Simulation summary

Cs2U3(HPO3)4(PO4)2 (space group C2/m) was studied in r2SCAN+U, where its absolute local spin moment on U including SOC equals 1.60 μ_B and its total spin mag. moment incl. SO coupling equals 5.68 μB per formula unit.
Within DFT (r2SCAN), rhombohedral CCo<sub>2</sub>Zn (space group #166) is found to have a N(E<sub>F</sub>) of 0.37 per eV per atom.